{"formula": "SnSi2", "sg": "No. 225", "case": "at 3 GPa", "xc": "r²SCAN", "density of states within about 0.2 eV of the Fermi level [states/eV per atom]": 0.519, "mean Fermi velocity [10⁵ m/s]": 12.47}
{"formula": "Hf3Ta2", "sg": "No. 156", "case": "in the Ti3Ta2 lattice", "xc": "PBEsol", "density of states within about 0.2 eV of the Fermi level [states/eV per atom]": 1.153}
{"formula": "HfWO4", "sg": "No. 123", "xc": "PBEsol", "density of states within about 0.2 eV of the Fermi level [states/eV per atom]": 0.691}
{"formula": "GeSi3C3Sn", "sg": "P3m1", "xc": "PBE", "density of states within about 0.2 eV of the Fermi level [states/eV per atom]": 0.143}